First-principles data

Q: What does r2SCAN on HSE06 geometries give for the complex formed by hafnium substituting for aluminum and titanium substituting for aluminum in AlN (charge +1, spin 1/2, about Cs symmetry, nucleus: N with 2 Al at 1.88 Å, 1 Hf at 2.01 Å and 1 Ti at 2.08 Å, 2.08 Å from the atom with the most spin)?
A: The quadrupolar coupling constant CQ for nitrogen-14 is -1.11 MHz and the ∫(ρ↑ − ρ↓) dV over the atom's Voronoi cell is 0.043 electrons.

Task: estimate the HSE06 on r2SCAN geometries result for an O atom (bonded to 2 In and 2 Ga; 3.70 Å from the defect) at interstitial H (charge -1; as H on metal; nearest metals In at 1.8 Å, In at 1.9 Å, Zn at 3.0 Å, In at 3.2 Å and Ga at 3.2 Å) in amorphous In-Ga-Zn-O (In:Ga:Zn = 3:2:1) (remark: such values missed their lab check; a learned potential made the glass; usually not the lowest form at this charge; includes a lasting rearrangement of the glass; the sign means little, as η is near 1).
Answer: ¹⁷O QCC (C_Q) 2.66 MHz

Q: What does rev-vdW-DF2 give for atomic O adsorbed on Mo(110) precovered with 2.3 acac per nm² (1.75 nm² cell, acac: acetylacetonate) (remark: this method missed its lab check on clean surfaces; the layer has a lower arrangement that the search missed)?
A: The formation energy with H2O(g) and H2(g) as reference states is -1.80 eV.

Task: estimate the LAK on r2SCAN geometries result for an O atom (bonded to 4 In; to 3 In and 1 Ga without the defect; 2.64 Å from the defect) at an O vacancy (charge +2; the missing O was bonded to 4 In; nearest metals In at 2.2 Å, In at 2.3 Å, In at 2.3 Å, In at 2.5 Å and In at 3.6 Å) in amorphous In-Ga oxide (In:Ga = 2:1) (remark: such values missed their lab check; a learned potential made the glass).
Answer: ¹⁷O QCC (C_Q) 1.58 MHz